First-principles data

formula & space group & case & theory & remark & result \\
\hline
polar orthorhombic (Pca21) ZrO2 with Sc on 6.25% of the cation sites and compensating vacancies on 1.56% of the O sites & - & stress-free, one quasi-random Zr30Sc2O63 cell, uniform polarization reversal with oxygen crossing the cation planes, through Pbcm & DFT (LDA) & not checked against measurements & ferroelectric switching barrier 133.3 meV per formula unit; energy of the switched state relative to the initial state, with the dopant sites unchanged 1.5 meV per formula unit; half of the polarisation reversal 2P_s along the c-axis 66.4 μC/cm² \\
hydrogen-terminated germanium (110) with one hydrogen atom on every surface atom & - & band of the Ge-H stretch of GeH bonded to three Ge (12 modes per cell), cell covering 1.4 square nanometres & DFT (PBEsol) & not checked against measurements & integrated IR absorption intensity per cell, polarised along the surface normal 170 km/mol \\
AbC CbA-stacked bilayer SnS2 with antiparallel layer orientation & - & biaxial strain of +4%, stacking sequence read from the bottom up, capital letters denote anions & HSE06-D3(BJ) on r2SCAN+rVV10 geometries & not checked against measurements; sensitive to the layer spacing, which this method didn't relax & total energy relative to the AbC AcB stacking 131.53 meV per unit cell \\
bare α-Al2O3 (0001) substrate & - & Zn atom (in C2H5Zn; bonded to C, and to 3 O of the surface) of reacted ZnEt2 (split into C2H5Zn (on O) and C2H5 (on Al)), adsorption density 0.73 nm⁻² & r2SCAN ΔSCF on r2SCAN+rVV10 geometries & its lab check passed, but had no case like this; its calibration, in a metal, may not carry over; other products may be lower & Zn 2p3/2 XPS peak position on a binding-energy scale zeroed at the adsorbate-free surface's vacuum level and calibrated with one measured line 1026.68 eV \\
splitting of a free RuF2 molecule into neutral RuF and F fragments & - & - & PBE0-D3(BJ)//ωB97X-D3(BJ) & not checked against measurements & energy required to break the bond at T = 0 K 5.15 eV \\
the reaction Ru(CH3C(O)CHC(CH2)O)(acac)* → Ru(acac)* + CH3C(O)CHC(CH2)O* on Ru(10-15) & - & acac: acetylacetonate & optB88-vdW//rev-vdW-DF2 & the same calculation in rev-vdW-DF2 missed its lab check & reaction barrier measured from the adsorbed reactant 1.07 eV \\
InGaZnO4 & P2/m & Co on Ga's site, Ga and Zn ordered in rows, charge +1, spin 3/2, about Cs symmetry, nucleus: Co with 5 O at 1.84 to 1.96 Å, part of the defect and with the most spin & DD-PBE0 on HSE06 geometries & not checked against measurements; the ground state is unsure; the sign means little, as η is near 1 & quadrupolar coupling constant CQ of ⁵⁹Co 133 MHz \\
AlHBr2(ads) on Al3Ti(110) with Al termination & - & - & rev-vdW-DF2 & - & shortest bond from adsorbate Al to surface Al 2.63 Å; minimum adsorbate–surface Al–Ti distance 2.66 Å; minimum adsorbate–surface Br–Al distance 2.72 Å; minimum adsorbate–surface H–Al distance 1.75 Å; Al-Br bond length of the adsorbed species 2.44 Å; Al-H bond length of the adsorbed species 1.80 Å \\
HfF4 on hydroxylated α-cristobalite SiO2(101) with 4.9 Q3 silanols per nm² & - & adsorbed without dissociation, 0.61/nm² & rev-vdW-DF2//r2SCAN+rVV10 & the same calculation in r2SCAN+rVV10 missed its lab check & ΔE_ads (negative means binding) -1.34 eV \\
the gas-phase dissociative ionization e⁻ + Mo(PF3)3 → Mo(PF3)2 + PF3⁺ + 2 e⁻ & - & - & r2SCAN-D4//ωB97X-D3(BJ) & not checked against measurements; a ground state's spin is unsure & thermodynamic threshold (T = 0 K) 13.79 eV \\
amorphous In-Ga-Zn oxide (In:Ga:Zn = 2:1:2) & - & O atom (bonded to 1 In, 1 Ga and 1 Zn; 3.54 Å from the defect) at interstitial H (charge -1; as H on metal; nearest metals Zn at 1.7 Å, In at 1.8 Å, In at 2.4 Å, In at 3.1 Å and Zn at 3.6 Å) & HSE06 on r2SCAN geometries & such values missed their lab check; a learned potential made the glass; usually not the lowest form at this charge & ¹⁷O NMR quadrupolar coupling parameter C_Q 5.50 MHz \\
an isolated pair of neutral S and Y atoms & - & lowest electronic state found, relative to the separate atoms & scalar-relativistic ωB97M-V & not checked against measurements & pair potential V(r) at r = 0.5 Å 1203.7 eV; pair potential V(r) at r = 0.6 Å 684.4 eV; pair potential V(r) at r = 0.7 Å 425.9 eV; pair potential V(r) at r = 0.8 Å 278.8 eV; pair potential V(r) at r = 0.9 Å 184.2 eV; pair potential V(r) at r = 1 Å 120.7 eV \\
decomposition of surface-bound CH3CHCH2 to surface-bound CH3CHCH and hydrogen adatom on Cu(111) & - & - & rev-vdW-DF2 & not checked against measurements & reaction energy with each species adsorbed separately 0.57 eV \\
one Br-for-Si substitution 5.1 Å deep in PtSi(011) with Si termination & - & shortest axis b, longest axis c & RPBE on rescaled rev-vdW-DF2 geometries & the same calculation in rev-vdW-DF2 missed its lab check on pure metals & incorporation energy of Br in place of Si (Br supplied by gaseous HBr minus ½ H2, displaced atom going to crystalline Si) 3.65 eV \\
gas-phase dissociation InMe(OMe) → In(OMe) + CH3 & - & - & PBE0-D3(BJ)//ωB97X-D3(BJ) & not checked against measurements & energy required to break the bond at T = 0 K 0.68 eV \\
Ga2Se3 monolayer in the α-In2Se3 structural family & - & at +2% biaxial strain, in a form with sixfold metals and the middle anion centred (AbCaB), on the polar form's lattice & DFT (r2SCAN) & not checked against measurements & ΔE_tot w.r.t. the polar polymorph 609.72 meV per 5-atom cell \\